r2SCAN+rVV10 predicts that orthorhombic ZrPb3O5 [Pca21] has a density of 8.54 g/cm³, an energy above competing phases of 33 meV/atom and a cohesive energy of 5.36 eV/atom. r2SCAN+rVV10 gives monoclinic Pd2CuRb2S4 [Pm] a net magnetic moment of 0.00 μB/atom. DFT-r2SCAN gives Y2MnNi2Si5 [Ibam] a largest atomic moment of 2.03 μB, a magnetisation of 0.00 T, a size of the spin polarisation at Fermi level of 0.00 % and a lead of parallel spins over the best other order of -15 meV per magnetic atom. r2SCAN+rVV10 gives triclinic Au2PbO5 [P1] (remark: the magnetic order is undecided) a net magnetic moment of 0.03 μB/atom. r2SCANh gives Li6Mg7HfP8 [F-43m] a formation energy of -0.88 eV/atom. r2SCAN+rVV10 gives monoclinic Al2BiSe5 [P21/c] a formation energy of -0.68 eV/atom. PBEsol+DMFT at 600 K with a fixed double counting, paramagnetic gives tetragonal Cr4LiSe5 [I4/m] a paramagnet's gap by DMFT of 0.0 eV, a largest instantaneous local moment along one axis by DMFT of 3.99 μB and a paramagnet's largest lasting local moment along one axis by DMFT of 3.85 μB. DFT-r2SCAN gives monoclinic silica (SiO2) [C2/m] a calculated band gap of 7.23 eV. In the lab, SiO2 (amorphous, fused silica) shows a band gap of 9.0 eV (298 K). DFT-r2SCAN predicts that tetragonal VIn2Cd4Li5S12 [P-4] has a volume of 22.9 Å³/atom. r2SCAN+rVV10 predicts that the (111) surface of Ag3CuTeSe [I213] (remark: perhaps lowered by a distortion) has a surface energy of 0.54 J/m2. DFT-r2SCAN predicts that Mg3Sc2N4 [P-3m1] has a volume of 12.0 Å³/atom. r2SCAN+U gives ZnCo2HfO6 [R3] a density of 7.58 g/cm³ and an energy above competing phases of 166 meV/atom.